## Ba6Sc2W3O18 in R-3m
r²SCAN results
bulk modulus: 126 GPa

## SnAu3Ag12 in No. 123
r²SCAN results
bulk modulus: 106 GPa

## Bi12MnO20 in C2
r2SCAN+U results
bulk modulus: 56 GPa

## hexagonal Mn5Si3 in P63/mcm
r²SCAN results
bulk modulus: 147 GPa

## PdMnAgO4 in No. 74
r2SCAN+U results
bulk modulus: 149 GPa

## Fe2C2N3H3F5 in C2/c
r²SCAN results
bulk modulus: 60 GPa

## C3H6KNO5 in No. 14
r2SCAN+rVV10 results
bulk modulus: 26 GPa

## RuMgY2 in No. 123
r²SCAN results
bulk modulus: 58 GPa

## AlCd2AgSe4 in No. 121
r2SCAN+rVV10 results
bulk modulus: 57 GPa

## monoclinic cobalt diantimonide
r²SCAN results
bulk modulus: 107 GPa

## fassinaite (Pb2CO6S2)
r²SCAN results
bulk modulus: 56 GPa

## IrMn3Ti4 in No. 47
r²SCAN results
bulk modulus: 149 GPa

## WMoSe3S in P-6m2
r2SCAN+rVV10 results
bulk modulus: 53 GPa

## WTaSe4 in No. 6
r2SCAN+rVV10 results
bulk modulus: 50 GPa

## vanadium dioxyfluoride in No. 62
r2SCAN+rVV10 results
bulk modulus: 38 GPa

## Sc3Zr3In2 in Pmmm
r²SCAN results
bulk modulus: 78 GPa